Calculated properties

Q: What does PBEsol give for Ru substituting for In (site 1 of 2) in InSb-IV [Cmcm] (1 in 12)?
A: The density of states N(E) averaged over approximately E_F ± 0.4 eV is 0.473 states/eV per atom.

Task: estimate the r2SCAN result for rhombohedral Pt2PdNi5 [R3m] (remark: doubtful: it includes the strain energy of another functional's geometry).
Answer: enthalpy of formation 0.00 eV atom⁻¹

Q: What does HSE06 give for tetragonal SrAg2Al2 (100) [I4/mmm] (thickness t = 4.3 Å)?
A: The calculated band gap is 0.00 eV.

Task: estimate the r2SCAN result for the (10-10) surface of Ag5Cu4 [P31m] (16.5 Å film).
Answer: density of states N(E) averaged over approximately E_F ± 0.2 eV 0.266 states/eV per atom

Task: estimate the HSE06 result for Al substituting for Zn (4-fold site) in Sr2Pt4Zn3Ga [C222] (1 in 9).
Answer: ΔE_sub -0.79 eV

Task: estimate the HSE06+D3(BJ) result for an As-on-S substitution (site 2 of 4) in triclinic In3Ga5Se4S4 [P1] (sublattice concentration 1/8).
Answer: calculated largest eigenvalue gap in the neighborhood of the Fermi level 0.752 eV and calculated energy of the lowest unoccupied state relative to the highest occupied state 0.000 eV

Task: estimate the PBEsol result for monoclinic Y3Rh8Ga [Cm].
Answer: a-axis lattice constant 9.041 angstrom, length of lattice vector b 5.220 angstrom and unit-cell parameter c 9.023 angstrom

Task: estimate the r2SCAN result for tetragonal ScTi2Ga4 [I4/mmm].
Answer: a-axis lattice constant 6.567 angstrom, unit-cell parameter c 5.432 angstrom, mass density 5.949 g cm⁻³, average nearest-neighbor distance 2.670 angstrom and min. internuclear distance 2.616 angstrom

Task: estimate the LDA result for Sr2Au4Ge3Sb [C222].
Answer: density of states N(E) averaged over approximately E_F ± 0.4 eV 0.384 states/eV per atom

Q: What does MACE-MPA-0 (machine-learned potential) give for monoclinic NiAgSe3 [C2/m]?
A: The lowest ω_opt(Γ) (< 0 if imaginary) is 43.38 cm-1.

Task: estimate the PBEsol result for monoclinic Ta6Nb5 (100) [C2/m] (thickness t = 11.7 Å).
Answer: density of states N(E) averaged over approximately E_F ± 0.2 eV 1.272 states/eV per atom

Task: estimate the HSE06 result for neutral Pt on the Ga site (site 1 of 3) in tetragonal Ca2Pt3InGa4 [P-4m2] (30 atoms per supercell).
Answer: density of states N(E) averaged over approximately E_F ± 0.4 eV 0.369 states/eV per atom

Task: estimate the PET-OMat-S (machine-learned potential) result for monoclinic Cd5STe3Se [Pm].
Answer: V/N 32.9 Å³ per atom

Task: estimate the r2SCAN result for a freestanding sheet of monoclinic Mo2SSeTe2 [C2/m] (2-layer slab).
Answer: calculated lowest direct bandgap 1.269 eV

Q: What does PBEsol give for a neutral vacant In site in tetragonal PdAu2In [I-4m2] (vs. pure elements, 32 atoms/cell)?
A: The ΔE_f is 1.57 eV.

Q: What does SevenNet-0 (machine-learned potential) give for rhombohedral GeTiSe3 [R-3] (remark: doubtful: it includes the strain energy of another functional's geometry)?
A: The enthalpy of formation is -0.71 eV atom⁻¹.